First-principles data

| Compound | Symmetry | System | Functional | Remark | Result |
|---|---|---|---|---|---|
| Ag3SF2 | Immm | (010) surface, 4.9 Å film | optB88-vdW | doubtful: it includes the strain energy of another functional's geometry | surface energy γ 0.5 J m⁻² |
| ordered Ag$_3$In$_{0.5}$Al$_{0.5}$ | R-3, rhombohedral | magnesium substituting for indium, 1 out of 4 | HISS | - | DOS within ~0.4 eV of E$_F$ 0.237 states/eV per atom |